Simulation summary

According to BLYP, orthorhombic Nb4NiCu3 (No. 25) has a calculated electronic band gap of 0.0 eV.
According to hybrid DFT (HSE06), monoclinic MgHg2Te3 (No. 9) has a calculated electronic band gap of 1.0 eV.
At the TM level, the (11-20) surface of LaNiSi2 (R-3m) (7.8 Å film) shows a calculated electronic band gap of 0.0 eV.
At the sX-LDA level, the (11-20) surface of LaAuAsH (P3m1) (8.7 Å film) shows a calculated electronic band gap of 1.0 eV.
At the SCAN0 level, monoclinic Sn4Ge4TeSSe6 (No. 6) shows a calculated electronic band gap of 1.0 eV.
At the HSEsol level, orthorhombic ZrTiNi2InSb (No. 43) shows a calculated electronic band gap of 0.6 eV.
At the EV93 level, a sheet of monoclinic PtTeSe4 (No. 12) (1 layer) shows a calculated electronic band gap of 0.7 eV.
At the hybrid DFT (HSE06) level, rhombohedral KBiSTe(11-20) surface (No. 160) (6.4 Å film) shows a calculated electronic band gap of 1.7 eV.
At the hybrid DFT (HSE06) level, trigonal Y2ZrZn3(10-10) surface (No. 164) (16.8 Å film) shows a calculated electronic band gap of 0.0 eV.
According to PBEsol+SOC, a (110) film of IrRh4 (about 8 Å thick ({210} on the underlying cubic axes)) has a calculated electronic band gap of 0.0 eV.
At the HISS level, tetragonal Sr5AgZn4(101) surface (No. 123) (7.5 Å film) shows a calculated electronic band gap of 0.0 eV.
At the TM level, tetragonal MgLaPt(100) surface (No. 129) (6.3 Å film) shows a calculated electronic band gap of 0.0 eV.
At the SCAN level, tetragonal ordered Hf0.5Ti0.5B2(100) surface (No. 119) (4.8 Å film) shows a calculated electronic band gap of 0.0 eV.
At the HISS level, monoclinic MgV2O2F8 (No. 12) shows a calculated electronic band gap of 6.4 eV.
At the optPBE-vdW level, orthorhombic MoCo3(100) surface (No. 59) (8.0 Å film) shows a calculated electronic band gap of 0.0 eV.
According to HISS, tetragonal W4Mn(100) surface (No. 87) (10.3 Å film) has a calculated electronic band gap of 0.0 eV.
According to hybrid DFT (HSE06), rhombohedral La2CoIr3 (No. 166) has a calculated electronic band gap of 0.0 eV.
According to SCAN, monoclinic HgAl4Sb4Te (No. 8) has a calculated electronic band gap of 1.0 eV.
According to r2SCAN+D4, a sheet of trigonal ZnB2C8N8 (No. 164) (1 layer) has a calculated electronic band gap of 5.7 eV.
According to hybrid DFT (HSE06), the (110) surface of VTc (Pm-3m) (10.6 Å film) has a calculated electronic band gap of 0.0 eV.
At the hybrid DFT (HSE06) level, lapieite (CuNiSbS3) shows a calculated electronic band gap of 1.7 eV.
According to hybrid DFT (HSE06), monoclinic ScCuSe2(100) surface (No. 12) (12.5 Å film) has a calculated electronic band gap of 1.6 eV.
According to RS-DDH, cubic CsLiSeO4 (No. 216) has a calculated electronic band gap of 8.5 eV.
According to HISS, a sheet of trigonal HfZrVS6 (No. 149) (1 layer) (remark: doubtful: the cells may be in different spin or electronic states, so their differences needn't come from the stated change) has a calculated electronic band gap of 1.2 eV.
According to DFT (r2SCAN), TlSe-type KInS2 (No. 140) has a calculated electronic band gap of 2.7 eV.
At the hybrid DFT (HSE06) level, hexagonal YZrB4(11-20) surface (No. 191) (6.4 Å film) shows a calculated electronic band gap of 0.0 eV.
According to DFT (PBEsol), monoclinic ZnAlSbTe (No. 8) has a calculated electronic band gap of 1.1 eV.
According to hybrid DFT (HSE06), monoclinic Sc2Al4As5Se (No. 5) has a calculated electronic band gap of 0.0 eV.
According to hybrid DFT (HSE06), rhombohedral SrLa2P(11-20) surface (No. 160) (8.1 Å film) has a calculated electronic band gap of 0.0 eV.
According to r2SCAN+D3(BJ), the (010) surface of Au5Ag (Cmmm) (12.4 Å film) has a calculated electronic band gap of 0.0 eV.
According to hybrid DFT (HSE06), gamma-CuI has a calculated electronic band gap of 2.6 eV. Experimentally, CuI (F-43m) has a band gap of 2.95 eV (sphalerite, 298 K, direct).
At the DFT (r2SCAN) level, orthorhombic RhAsS (No. 31) shows a calculated electronic band gap of 0.3 eV. When RhAsS (phase not stated) is measured, the band gap is 1.2 eV.